Computed values

- CoFeSi, (010)-oriented film, around 7 angstroms thick, outermost cobalt swapped out for hafnium: PBEsol density of electronic states g(E) within roughly 0.2 eV on either side of the Fermi level 0.844 states/eV per atom, spin polarization ratio near the Fermi energy -26.09 %, largest atomic spin magnetic moment 1.855 μB
- ZnCa$_{3}$(010) (Pnma), slab thickness = 5.0 Å: vdW-DF-cx density of electronic states g(E) within roughly 0.2 eV on either side of the Fermi level 0.726 states/eV per atom
- CrHfP(001) (Pnma), slab thickness = 14.9 Å: vdW-DF-cx density of electronic states g(E) within roughly 0.2 eV on either side of the Fermi level 0.772 states/eV per atom, spin polarization ratio near the Fermi energy 29.26 %, largest atomic spin magnetic moment 0.782 μB
- Cu$_{6}$Ag(11-20) (R-3), slab thickness = 10.2 Å: HSE06 density of electronic states g(E) within roughly 0.2 eV on either side of the Fermi level 0.244 states/eV per atom
- Ir$_{2}$Si(100) (Pnma), slab thickness = 7.9 Å: r2SCAN density of electronic states g(E) within roughly 0.2 eV on either side of the Fermi level 0.677 states/eV per atom
- Ga$_{4}$Sc$_{3}$Ge$_{2}$ (P-62m): PBEsol density of electronic states g(E) within roughly 0.2 eV on either side of the Fermi level 0.419 states/eV per atom, isotropic shear modulus μ (Hill approximation) 42.90 GPa, E$_{Hill}$ 110.7 GPa, elastic stiffness constant C$_{11}$ 145.7 GPa, elastic stiffness constant C$_{12}$ 71.04 GPa, elastic stiffness constant C$_{13}$ 53.97 GPa
- LaGaSe2 (Cmcm): HSE06 density of electronic states g(E) within roughly 0.2 eV on either side of the Fermi level 0.091 states/eV per atom
- Cu$_{3}$Ni$_{4}$Co(11-20) (P3m1), slab thickness = 6.2 Å: SOGGA density of electronic states g(E) within roughly 0.2 eV on either side of the Fermi level 1.252 states/eV per atom, spin polarization ratio near the Fermi energy -70.79 %, largest atomic spin magnetic moment 1.861 μB
- Ni$_{8}$Ti(100) (I4/mmm), slab thickness = 14.9 Å: r2SCAN density of electronic states g(E) within roughly 0.2 eV on either side of the Fermi level 0.896 states/eV per atom, spin polarization ratio near the Fermi energy -64.85 %, largest atomic spin magnetic moment 0.960 μB
- AgPt$_{3}$Ca$_{4}$ (R-3m): r2SCAN+SOC density of electronic states g(E) within roughly 0.2 eV on either side of the Fermi level 0.265 states/eV per atom
- Mg5Rh4In (P4/mmm), (110) surface, 8.8 Å film: r2SCAN density of electronic states g(E) within roughly 0.2 eV on either side of the Fermi level 0.536 states/eV per atom
- ordered Ba$_{0.5}$Sr$_{0.5}$ (P-3m1): r2SCAN+SOC density of electronic states g(E) within roughly 0.2 eV on either side of the Fermi level 1.511 states/eV per atom, mean Fermi velocity ⟨v$_{F}$⟩ 2.146 10⁵ m/s